Calculated properties

Hf₆Sn₃C₄ (P6̄m2), (0001) surface plane / DFT (r2SCAN) / Ead (intact H₂O, r2SCAN): -0.08 eV
Re₂CoOs (Cmcm) / DFT (r2SCAN) / crystallographic density Dx: 19.39 g/cc / formation energy ΔEcp relative to the most competing phases: 15 meV/atom / atomization energy per atom: 7.03 eV per atom / density of states at the Fermi energy: 0.37 per eV per atom
chalcopyrite BeCN₂ (I4̄2d) / DFT (r2SCAN) / V/N: 6 Å³/atom
VSbO4 (P21/m) / r²SCAN+D4 / V/N: 16 Å³/atom
MgPt2Al2 (I4/mmm) / DFT (PBEsol) / shear modulus G: 49 GPa / E-modulus: 130 GPa
ErZnIn (P6₃mc), neutral Zn-site vacancy (V_Zn), in the zinc-rich limit / DFT (r2SCAN) / defect formation energy: 1.9 eV
CrIn₂SnAs₄ (I4̄2m), (112) surface plane / r²SCAN+rVV10 / specific surface energy: 0.7 J/m^2
NiBO₃ (R3̄) / DFT (r2SCAN) / V/N: 8 Å³/atom